Simulation summary

compound, space group, case, method, remark, result
the gas-phase ligand exchange Hf(N(CH3)2)3Cp + AlCl3 → Hf(N(CH3)2)3Cl + AlCpCl2, -, -, PW6B95-D3(BJ)//ωB97X-D3(BJ), not checked against measurements; the saddle lies below the separated products, "activation enthalpy at 298 K (from separated reactants, singlet path) -79.7 kJ/mol"
β-gallium(III) oxide, -, "chlorine on the oxygen site complexed with zinc on the gallium site, charge +1, spin 1/2, on the Ga site with 4 O at a mean 1.84 Å and the O site with 3 Ga at a mean 1.91 Å, about C1 symmetry, nucleus: Ga with 4 O at 1.82 to 1.90 Å, 1.9 Å from the atom with the most spin", r²SCAN on HSE06 geometries, -, quadrupole coupling eQVzz/h of ⁶⁹Ga 26.4 MHz; net spin on the atom (in its Voronoi cell) -0.004 electrons
bare NiAl(110), -, "Cl atom (bonded to W, and to Al of the surface; Cl-W 2.43 Å, Cl-surface Al 2.34 Å; one of 2 alike) of intact adsorbed WOCl4, coverage 1.08 per nm²", RPBE ΔSCF on r²SCAN+rVV10 geometries, "its lab check passed, but had no case like this; partly dissociated, with a bond stretched by over 18%", "core-level Cl 2p3/2 binding energy (from the Fermi level, calibrated to one measured line) 198.97 eV"
1L WSe₂ covered by amorphous HfO₂, -, Se atom (bonded to 3 W at 2.50 Å; 3.5 Å from the defect's centre; 1.4 Å into the monolayer WSe2 from the other interface) at a Se vacancy (charge -1; spin moment 1 μB; 1.6 Å into the monolayer WSe2 from the interface) in a stack, PBEsol ΔSCF on HSE06+D3(BJ) geometries, atoms' shifts narrowly missed their lab check; one small model of the interface; the mean of any spin-split line, core-level Se 3d binding-energy shift (relative to the same atom without the defect) -0.46 eV
p(2×2) asymmetric-dimer reconstruction of clean Si(100), -, "Ta atom (bonded to 4 N, and to Si of the surface) of intact adsorbed Ta(NtBu)(NEt2)3, adsorbate coverage of 0.42 per nm²", HSE06 ΔSCF on r²SCAN+rVV10 geometries, "not checked against measurements; at best metastable, as a reacted form is lower; less sure, as electrons probably drifted into a level that the hole pulls down; less sure for a transition metal in a compound", core-level Ta 4f7/2 binding-energy shift (relative to Ta bonded to 4 N in gaseous Ta(NtBu)(NEt2)3) 0.74 eV
gas-phase abstraction Ir(EtCp)(CO)2 + Cl → Ir(cyclo[C(CH2CH2)CHCHCHCH])(CO)2 + HCl, -, -, ωB97M-V//ωB97X-D3(BJ), -, Eckart tunneling factor at the highest transition state (100 °C) 1; Eckart tunneling factor at the highest transition state (200 °C) 1; Eckart tunneling factor at the highest transition state (300 °C) 1; Eckart tunneling factor at the highest transition state (400 °C) 1
gaseous W(iPr)F5, -, name: pentafluoro(isopropyl)tungsten, G0W0@ωB97X-D3(BJ)//ωB97X-D3(BJ), not checked against measurements, "binding energy of occupied level 19 (counted from the highest, with levels of like energy grouped) 25.6 eV; binding energy of occupied level 20 (counted from the highest, with levels of like energy grouped) 36.3 eV; binding energy of occupied level 21 (counted from the highest, with levels of like energy grouped) 37.1 eV"
reaction Cu(hfac)(vtms)* + H* → Cu(vtms)* + Hhfac* on Cu(111), -, "Hhfac: hexafluoroacetylacetone (enol), hfac: hexafluoroacetylacetonate, vtms: vinyltrimethylsilane, SiC5H12", rev-vdW-DF2, "the saddle is only one stage's, and another may be higher; DFT didn't follow the whole path", Cu-O distance in the transition state (breaking bond) 2.01 Å; O-H distance in the transition state (forming bond) 1.31 Å; magnitude of the transition state's imaginary frequency (rigid slab) 1270 cm-1; net Bader charge on the adsorbate in the transition state -0.15 e; zero-point correction to the forward barrier -0.09 eV
zinc-blende boron phosphide, F-43m, lithium on the boron site, G₀W₀@r²SCAN + r²SCAN relaxation energies, not converged with the cell's size; not checked against measurements, transition level above valence band (+1/0) 0.44 eV; transition level above valence band (0/-1) 0.84 eV; transition level above valence band (-1/-2) 1.34 eV
amorphous gallium-zinc oxide (1:2 Ga:Zn), -, "O atom (bonded to 4 Zn; 2.64 Å from the defect) at an O vacancy with one H 2.6 Å away (charge -1; as H on metal; the missing O was bonded to 4 Zn; the metals nearest to the vacant site are Zn at 1.5 Å, Zn at 1.6 Å, Zn at 1.8 Å, Zn at 2.1 Å and Zn at 3.5 Å)", r²SCAN, "not checked against measurements; a learned potential made the glass; metals trap two of the electrons, and in HSE06 such forms are almost never as stable as charge +1; without the cell's charged background, about 0.2 eV higher per unit of positive charge; with the core hole its sign may differ", initial-state O 1s binding-energy shift (relative to its element's mean in the defect-free film) 0.04 eV; initial-state O 1s binding-energy shift (relative to the same atom without the defect) -0.06 eV
rhombohedral LaAlO3, R-3c, "Mg on Al's site next to Si on Al's site, in its lowest form at each charge", DD-r²SCAN, "rough, as the host's stress is far from linear; not checked against measurements", pressure coefficient of the transition level's height above the valence band (+1/0) -5 meV/GPa; pressure coefficient of the transition level's depth below the conduction band (+1/0) -3 meV/GPa
splitting of Co(CO)₃(NO)* into Co(CO)₃* and NO* on the silicon-terminated (111) face of CoSi₂ already carrying 5.4 adsorbed cobalt atoms per square nanometer, -, periodic surface cell of 1.12 square nanometres, harmonic transition-state theory on RPBE//rev-vdW-DF2, "an adsorbed state may be short-lived; it may split as it lands; may be too fast, as any rise to the separated fragments isn't counted", log10 of the forward rate constant in s⁻¹ (200 °C) 7.6; log10 of the forward rate constant in s⁻¹ (300 °C) 8.7; log10 of the forward rate constant in s⁻¹ (400 °C) 9.4
bare wurtzite ZnO(10-10) surface, -, "surface O atom (bonded to 3 Zn, and to Ge of the adsorbate; level with the adsorbate-free surface's top heavy atom) beside reacted GeH4 (split into GeH3 (on O) and H (on Zn)), adsorbate coverage of 0.75 per nm²", PBEsol ΔSCF on r²SCAN+rVV10 geometries, "its lab check passed, but had no case like this; other products may be lower", "core-level O 1s binding energy (from the vacuum level of the adsorbate-free surface, calibrated to one measured line) 536.45 eV; core-level O 1s binding-energy shift (relative to the substrate's own line) 0.83 eV"
reduction [TeO₂F₂(OH)₂]²⁻ + 2 H⁺ + 2 e⁻ = [TeO₂F₂]²⁻ + 2 H₂O in aqueous solution, -, -, r²SCAN-D4/SMD//B3LYP-D4 with 12 explicit outer waters, the method's mean absolute error on like measurements is 0.30 V, standard reduction potential vs SHE 0.97 V
2H-molybdenum disulphide, P6₃/mmc, erbium on the molybdenum site, HSE, not checked against measurements; 4f levels left out, transition level below conduction band (-1/-2) 0.49 eV
N₂H₄* → NH₂NH* + H* on Ru(10-15) precovered with 5.9 C₂H₅/nm², -, periodic surface cell of 1.35 square nanometres, harmonic transition-state theory on optB88-vdW//rev-vdW-DF2, "the same calculation in rev-vdW-DF2 missed its lab check on clean surfaces' barriers; the layer rearranges into a lower form than its reference; the layer rearranges into a higher form than its reference, and a lower one may exist; the layer has a lower arrangement that the search missed; the barrier may be too high, as the path starts above the reactants' lowest state; the search may have missed a lower arrangement of the layer", "log10 of the backward rate constant in s⁻¹ (300 °C, per site at unit coverages) 1.8"